Calculated properties

SnPt3S3Se3Te2 [Pm] by DFT-PBEsol (remark: doubtful: the cell and its end members may not have kept one structure) => enthalpy of mixing ΔH_mix from the Pm end members Pt₄S₃Se₃Te₂ and Sn₄S₃Se₃Te₂ 15.31 meV/atom